First-principles data

compound & space group & case & functional & remark & result \\
\hline
α-GeSe & No. 62 & Cr_i & r2SCAN+rVV10 & a lower state may be missing & number of unpaired electrons in the +2 charge state 4; number of unpaired electrons in the +1 charge state 5; number of unpaired electrons in the 0 charge state 4; on-site magnetic moment of Cr in the +2 charge state, integrated over the PAW sphere 3.26 Bohr magnetons; on-site magnetic moment of Cr in the +1 charge state, integrated over the PAW sphere 3.49 Bohr magnetons; on-site magnetic moment of Cr in the 0 charge state, integrated over the PAW sphere 3.16 Bohr magnetons \\
zinc-blende InP & - & Ba_In & r2SCAN+rVV10 & - & number of unpaired electrons in the +1 charge state 0.0; number of unpaired electrons in the 0 charge state 1; number of unpaired electrons in the -1 charge state 0.0; on-site magnetic moment of Ba in the 0 charge state, integrated over the PAW sphere 0.04 Bohr magnetons \\
polar orthorhombic HfO2 & No. 29 & N_O, substitutional site 4a, first coordination shell 3 × Hf and 1 × O, average site-to-neighbour distance 2.21 Å & r2SCAN & - & number of unpaired electrons in the +5 charge state 0.0; number of unpaired electrons in the +4 charge state 1; number of unpaired electrons in the +3 charge state 0.0; number of unpaired electrons in the +2 charge state 1; number of unpaired electrons in the 0 charge state 1; number of unpaired electrons in the -1 charge state 0.0 \\
wurtzite CdS & P63mc & interstitial C & r2SCAN+rVV10 & the spin is unsure; a lower state may be missing & number of unpaired electrons in the +4 charge state 0.0; number of unpaired electrons in the +3 charge state 1; number of unpaired electrons in the +2 charge state 0.0; number of unpaired electrons in the +1 charge state 1; number of unpaired electrons in the 0 charge state 2; on-site magnetic moment of C in the +3 charge state, integrated over the PAW sphere 0.38 Bohr magnetons \\
orthorhombic perovskite ZrPbO3 & No. 55 & Ca_Pb, 4h Wyckoff site, 8 O neighbours, mean distance 2.73 Å & r2SCAN & - & number of unpaired electrons in the +1 charge state 1; number of unpaired electrons in the 0 charge state 0.0; number of unpaired electrons in the -2 charge state 0.0 \\
GeSi3 & No. 115 & vanadium-on-germanium substitution, chemically ordered alloy & r2SCAN & - & number of unpaired electrons in the 0 charge state 1; number of unpaired electrons in the -1 charge state 2; on-site magnetic moment of V in the 0 charge state, integrated over the PAW sphere 1.21 Bohr magnetons; on-site magnetic moment of V in the -1 charge state, integrated over the PAW sphere 1.84 Bohr magnetons \\
wurtzite AlN & P63mc & interstitial Mo & r2SCAN & the spin is unsure; a lower state may be missing & number of unpaired electrons in the +3 charge state 3; number of unpaired electrons in the +2 charge state 2; number of unpaired electrons in the +1 charge state 1; number of unpaired electrons in the 0 charge state 0.0; on-site magnetic moment of Mo in the +3 charge state, integrated over the PAW sphere 2.15 Bohr magnetons; on-site magnetic moment of Mo in the +2 charge state, integrated over the PAW sphere 1.45 Bohr magnetons \\
cubic GaSb & - & Ru_i & r2SCAN+rVV10 & the spin is unsure; a lower state may be missing & number of unpaired electrons in the 0 charge state 2; on-site magnetic moment of Ru in the 0 charge state, integrated over the PAW sphere 1.53 Bohr magnetons \\
diamond cubic Si & Fd-3m & interstitial Zn & r2SCAN & the spin is unsure; a lower state may be missing & number of unpaired electrons in the +2 charge state 0.0; number of unpaired electrons in the +1 charge state 1; number of unpaired electrons in the 0 charge state 0.0; on-site magnetic moment of Zn in the +1 charge state, integrated over the PAW sphere 0.16 Bohr magnetons \\
YAG (Al5Y3O12) & No. 230 & Mo_Y & r2SCAN & the spin is unsure & number of unpaired electrons in the +3 charge state 0.0; number of unpaired electrons in the +2 charge state 1; number of unpaired electrons in the +1 charge state 2; number of unpaired electrons in the 0 charge state 3; number of unpaired electrons in the -1 charge state 0.0; on-site magnetic moment of Mo in the +2 charge state, integrated over the PAW sphere 0.95 Bohr magnetons \\
rutile (TiO2) & - & Ta_Ti & r2SCAN & - & number of unpaired electrons in the +1 charge state 0.0; number of unpaired electrons in the 0 charge state 1 \\
Al7InN8 & No. 8 & Si_i, chemically ordered alloy & r2SCAN & the spin is unsure; a lower state may be missing; the guest may have taken a host atom's site & number of unpaired electrons in the +4 charge state 0.0 \\
B4C & No. 8 & Ni_i & r2SCAN & a lower state may be missing & number of unpaired electrons in the +2 charge state 2; number of unpaired electrons in the +1 charge state 1; number of unpaired electrons in the 0 charge state 0.0; number of unpaired electrons in the -2 charge state 0.0; on-site magnetic moment of Ni in the +2 charge state, integrated over the PAW sphere 0.93 Bohr magnetons; on-site magnetic moment of Ni in the +1 charge state, integrated over the PAW sphere 0.51 Bohr magnetons \\
ZrHfO4 & No. 4 & C_Hf, chemically ordered alloy & r2SCAN & - & number of unpaired electrons in the +4 charge state 0.0; number of unpaired electrons in the +3 charge state 1; number of unpaired electrons in the +1 charge state 1; number of unpaired electrons in the 0 charge state 0.0; number of unpaired electrons in the -2 charge state 0.0; number of unpaired electrons in the -3 charge state 1 \\
cubic diamond (C) & - & Cl_i & r2SCAN & the spin is unsure; a lower state may be missing & number of unpaired electrons in the +1 charge state 0.0; number of unpaired electrons in the 0 charge state 1; number of unpaired electrons in the -1 charge state 0.0; on-site magnetic moment of Cl in the 0 charge state, integrated over the PAW sphere 0.00 Bohr magnetons \\
zinc-blende GeSi & - & Zn_Ge & r2SCAN & - & number of unpaired electrons in the 0 charge state 0.0; number of unpaired electrons in the -1 charge state 1; number of unpaired electrons in the -2 charge state 0.0; on-site magnetic moment of Zn in the -1 charge state, integrated over the PAW sphere 0.06 Bohr magnetons \\